1. Fe₃Pt₂Ni₇ (space group P4/mmm, #123), neutral Ni vacancy (V_{Ni}) (next to 4 Fe, 6 Ni and 2 Pt), 48-atom supercell: DFT (r2SCAN) average outward relaxation of the first-neighbor shell around the defect -0.024 Å, largest displacement of a host atom 0.088 Å
2. Sr₂CuO₂Cl₂ (space group I4/mmm, #139), neutral O vacancy (V_{O}), 35-atom supercell: DFT (r2SCAN) average outward relaxation of the first-neighbor shell around the defect -0.062 Å, largest displacement of a host atom 0.184 Å
3. Ti₃Ru₄Al (space group Pmmm, #47), neutral Ti vacancy (V_{Ti}) (14-fold site), 32-atom supercell: DFT (r2SCAN) average outward relaxation of the first-neighbor shell around the defect -0.023 Å, largest displacement of a host atom 0.084 Å
4. RbCu₂Br₃ (space group Cmcm, #63), neutral Cu vacancy (V_{Cu}), 24-atom supercell: DFT (r2SCAN) average outward relaxation of the first-neighbor shell around the defect 0.002 Å, largest displacement of a host atom 0.274 Å
5. ZrTi₄VN₆ (space group P1, #1), neutral vanadium on the Ti site (site 2 of 4), 36-atom supercell: DFT (r2SCAN) average outward relaxation of the first-neighbor shell around the defect 0.006 Å, largest displacement of a host atom 0.202 Å
6. Co₄ZnGa₃ (space group P4/mmm, #123), neutral Ga on the Co site (Ga_{Co}) (next to 4 Ga and 4 Zn), 32-atom supercell: DFT (PBEsol) average outward relaxation of the first-neighbor shell around the defect 0.103 Å, largest displacement of a host atom 0.146 Å
7. La4AsTe3 (space group R-3m), neutral Te vacancy (site 1 of 2), 32-atom cell: DFT (r2SCAN) average outward relaxation of the first-neighbor shell around the defect -0.038 Å, largest displacement of a host atom 0.082 Å
8. ordered Sc₀.₅Al₀.₅N (space group P2/m, #10), neutral Al vacancy (V_{Al}) (site 1 of 2), 48-atom supercell: DFT (r2SCAN) average outward relaxation of the first-neighbor shell around the defect 0.189 Å, largest displacement of a host atom 0.238 Å
9. CaYSeS (space group R3m, #160), neutral Se vacancy (V_{Se}), 28-atom supercell: DFT (r2SCAN) average outward relaxation of the first-neighbor shell around the defect -0.043 Å, largest displacement of a host atom 0.064 Å
10. ZrPdAg (space group P6₃/mmc, #194), neutral Ag on the Pd site (Ag_{Pd}), 36-atom supercell: DFT (r2SCAN) (remark: doubtful: the cell's symmetry or starting geometry may have kept it from a lower structure) average outward relaxation of the first-neighbor shell around the defect 0.023 Å, largest displacement of a host atom 0.112 Å
11. Mo₆BiSe₈ (space group R3̄, #148), neutral Mo vacancy (V_{Mo}), 30-atom supercell: DFT (r2SCAN) average outward relaxation of the first-neighbor shell around the defect -0.045 Å, largest displacement of a host atom 0.581 Å
12. VCr₃ (space group Cmcm, #63), neutral Cr vacancy (Vac_{Cr}) (next to 4 Cr and 4 V), 32-atom supercell: DFT (r2SCAN) average outward relaxation of the first-neighbor shell around the defect -0.044 Å, largest displacement of a host atom 0.110 Å
13. Sc₄RhZnGa₂ (space group R3̄m, #166), neutral Ga on the Zn site (Ga_{Zn}), 32-atom supercell: DFT (r2SCAN) average outward relaxation of the first-neighbor shell around the defect 0.015 Å, largest displacement of a host atom 0.040 Å
14. Cu₂InO₄ (space group I4₁/a, #88), neutral In vacancy (V_{In}), 28-atom supercell: DFT (r2SCAN) average outward relaxation of the first-neighbor shell around the defect 0.184 Å, largest displacement of a host atom 0.245 Å
15. CoAu₂Cu₃Sn₆ (space group P3m1, #156), neutral Au vacancy (V_{Au}) (next to 1 Co, 1 Cu and 6 Sn), 36-atom supercell: DFT (r2SCAN) average outward relaxation of the first-neighbor shell around the defect -0.082 Å, largest displacement of a host atom 0.108 Å
16. Ba₂TiRuO₆ (space group Fm3̄m, #225), neutral Ru vacancy (V_{Ru}), 40-atom supercell: DFT (r2SCAN) average outward relaxation of the first-neighbor shell around the defect 0.165 Å, largest displacement of a host atom 0.165 Å
17. MgHf₄N₅ (space group I4/m, #87), neutral Hf vacancy (V_{Hf}), 30-atom supercell: DFT (r2SCAN) average outward relaxation of the first-neighbor shell around the defect 0.116 Å, largest displacement of a host atom 0.152 Å
18. LaPt3Sb (space group I4mm), neutral Pt vacancy (9-fold site), 25-atom cell: DFT (r2SCAN) average outward relaxation of the first-neighbor shell around the defect -0.068 Å, largest displacement of a host atom 0.112 Å
19. BaBr₂ (space group P31m, #157), neutral Br vacancy (V_{Br}) (11-fold site), 27-atom supercell: DFT (r2SCAN) average outward relaxation of the first-neighbor shell around the defect -0.013 Å, largest displacement of a host atom 0.102 Å
20. LaCu₄In (space group F4̄3m, #216), neutral La on the Cu site (La_{Cu}), 24-atom supercell: DFT (r2SCAN) average outward relaxation of the first-neighbor shell around the defect 0.205 Å, largest displacement of a host atom 0.277 Å
21. MoVTe₄ (space group P3̄m1, #164), neutral Te vacancy (Vac_{Te}) (site 4 of 4), 36-atom supercell: r2SCAN+rVV10 average outward relaxation of the first-neighbor shell around the defect 0.472 Å, largest displacement of a host atom 1.738 Å
22. NaLi₂LaBi₂ (space group C2/m, #12), neutral Bi vacancy (V_{Bi}), 24-atom supercell: DFT (r2SCAN) average outward relaxation of the first-neighbor shell around the defect 0.034 Å, largest displacement of a host atom 0.139 Å
23. Rb₂AgBr₃Cl (space group Amm2, #38), neutral Cl vacancy (V_{Cl}), 28-atom supercell: DFT (r2SCAN) average outward relaxation of the first-neighbor shell around the defect 0.324 Å, largest displacement of a host atom 0.427 Å
24. ordered Cd₀.₅Zn₀.₅S₀.₈Se₀.₂ (space group Cm, #8), neutral Zn vacancy (V_{Zn}) (site 2 of 5), 40-atom supercell: DFT (r2SCAN) average outward relaxation of the first-neighbor shell around the defect 0.055 Å, largest displacement of a host atom 0.149 Å